{"formula": "IGZO (InGaZnO4)", "sg": "P2/m", "case": "Li_Zn–Zn_Ga complex, cations ordered, energetically most favourable configuration at each charge", "xc": "DD-r2SCAN", "remark": "the supercell may bias an open shell's anisotropy; not checked against measurements", "∂E^f/∂ε_biax, (001) plane, tensile ε > 0, q = +1, EF = VBM [meV/%]": 30, "dE_f/dε (uniaxial stress ∥ [100], tensile ε > 0, q = +1, EF = E_VBM) [meV/%]": 9}
{"formula": "monoclinic HfO2", "sg": "P21/c", "case": "interstitial Mo, in its lowest form at each charge", "xc": "r2SCAN", "remark": "the supercell may bias an open shell's anisotropy; not checked against measurements", "∂E^f/∂ε_biax, (001) plane, tensile ε > 0, q = +1, EF = VBM [meV/%]": -86, "dE_f/dε (uniaxial stress ∥ [100], tensile ε > 0, q = +1, EF = E_VBM) [meV/%]": -87}
{"formula": "alpha-quartz SiO2", "sg": "P3221", "case": "interstitial Fe, in its lowest form at each charge", "xc": "HSE06", "remark": "the supercell may bias an open shell's anisotropy; not checked against measurements", "∂E^f/∂ε_biax, (001) plane, tensile ε > 0, q = +2, EF = VBM [meV/%]": -36, "rate of change of the formation energy with uniaxial-stress tensile strain along [100], q = +2, Fermi energy at the valence band edge, lowest value over orientations [meV/%]": -32, "upper limit over orientations of the formation energy vs. tensile strain slope, uniaxial stress along [100], charge +2, Fermi energy at the valence band edge [meV/%]": 11}
{"formula": "HZO (HfZrO4)", "sg": "Pc", "case": "V_O–V_Zr complex, atomically ordered alloy, global-minimum geometry for each charge state q", "xc": "HSE06", "remark": "not checked against measurements", "∂E^f/∂ε_biax, (001) plane, tensile ε > 0, q = -4, EF = VBM [meV/%]": -109, "dE_f/dε (uniaxial stress ∥ [100], tensile ε > 0, q = -4, EF = E_VBM) [meV/%]": 55}
{"formula": "magnesium oxide (MgO)", "case": "Na_Mg–V_Mg complex, most stable configuration of each charge state", "xc": "r2SCAN", "remark": "the supercell may bias an open shell's anisotropy; not checked against measurements", "min. slope of formation energy vs. (001) biaxial tensile strain across orientational variants of the defect, q = +1, EF = VBM [meV/%]": -89, "maximum dE_f/dε over defect orientations for biaxial tensile strain in the (001) plane, q = +1, EF at the VBM [meV/%]": -86, "rate of change of the formation energy with uniaxial-stress tensile strain along [110], q = +1, Fermi energy at the valence band edge, lowest value over orientations [meV/%]": -54, "upper limit over orientations of the formation energy vs. tensile strain slope, uniaxial stress along [110], charge +1, Fermi energy at the valence band edge [meV/%]": -28}
{"formula": "alpha-Al2O3", "sg": "R-3c", "case": "interstitial Co, in its lowest form at each charge", "xc": "DD-r2SCAN", "remark": "the supercell may bias an open shell's anisotropy; not checked against measurements", "∂E^f/∂ε_biax, (001) plane, tensile ε > 0, q = +2, EF = VBM [meV/%]": 1, "dE_f/dε (uniaxial stress ∥ [100], tensile ε > 0, q = +2, EF = E_VBM) [meV/%]": 0}
{"formula": "monoclinic gallium(III) oxide", "case": "Li_Ga–Li_Ga complex, most stable configuration of each charge state", "xc": "HSE06", "remark": "the pair may not be bound; the supercell may bias an open shell's anisotropy; not checked against measurements", "∂E^f/∂ε_biax, (001) plane, tensile ε > 0, q = -3, EF = VBM [meV/%]": -97, "dE_f/dε (uniaxial stress ∥ [100], tensile ε > 0, q = -3, EF = E_VBM) [meV/%]": -27}
{"formula": "bixbyite In2O3", "sg": "Ia-3", "case": "Ni on In's site, in its lowest form at each charge", "xc": "r2SCAN", "remark": "the supercell may bias an open shell's anisotropy; not checked against measurements", "∂E^f/∂ε_biax, (001) plane, tensile ε > 0, q = -1, EF = VBM [meV/%]": 58, "rate of change of the formation energy with uniaxial-stress tensile strain along [110], q = -1, Fermi energy at the valence band edge, lowest value over orientations [meV/%]": 17, "upper limit over orientations of the formation energy vs. tensile strain slope, uniaxial stress along [110], charge -1, Fermi energy at the valence band edge [meV/%]": 23}